Simulation summary

compound, space group, case, method, result
RuSeF, "P3m1, No. 156", -, HSE06 hybrid DFT, largest local spin magnetic moment μ_spin 0.906 μB
TaNO, "I4_1md, No. 109", "+1.5% biaxial strain parallel to (001), zero out-of-plane strain", BEEF-vdW, strain energy 9.825 meV per atom; average in-plane stress (tensile positive) 7.846 GPa